With r²SCAN+rVV10, we obtain for a c-HfO₂ (111) slab in vacuum (Fm-3m, 5 cation layers) (44 Å² surface cell, 2 × (one O swapped for 2 F) on each of the top and bottom faces) (remark: not checked against measurements; the film left that phase as it relaxed, and what it became depends on the search) a mean d(M–O_4c) at the surface of 2.23 Å and an average Bader charge of surface O_4c of -1.35 e.
With r²SCAN+rVV10, we obtain for an unsupported (111) nanosheet comprising 10 cationic layers of orthorhombic Pca21-Hf₀.₅Zr₀.₅O₂ (polarization along c, alternating Hf and Zr planes, 1 F⁻ adsorbed on the positive surface and as many O replaced by F on the negative surface per 45 Å² cell) (remark: not checked against measurements) a ⟨dM–O⟩ for μ_4-O at the negative polar surface of 2.18 Å and a mean QTAIM charge of O coordinated by 4 cations at the negative-polarization surface of -1.33 e.